First-principles data

La2FeGeO6 (space group P-1) by r²SCAN+U -> upper limit of the phonon spectrum 701 cm-1, mean phonon frequency 314 cm-1, Debye temperature from the mean lattice vibrational frequency 603 K, widest phononic band gap 16 cm-1, ZPVE 58.4 meV per atom, constant-volume specific heat capacity at 298 K 0.400 J/(g K)
N-phase NaNbO3 by DFT-r2SCAN -> upper limit of the phonon spectrum 916 cm-1, mean phonon frequency 337 cm-1, Debye temperature from the mean lattice vibrational frequency 646 K, widest phononic band gap 177 cm-1, ZPVE 62.7 meV per atom, constant-volume specific heat capacity at 298 K 0.600 J/(g K)
Sr3Cr2O6 (space group I4/mmm, #139) by r²SCAN+U (remark: may be too low, without LO-TO splitting) -> upper limit of the phonon spectrum 688 cm-1
TlCr3S5 (space group C2/m) by DFT-r2SCAN -> upper limit of the phonon spectrum 386 cm-1, maximum ωLO(Γ) 380 cm-1, mean phonon frequency 226 cm-1, Debye temperature from the mean lattice vibrational frequency 433 K, widest phononic band gap 0 cm-1, ZPVE 42.0 meV per atom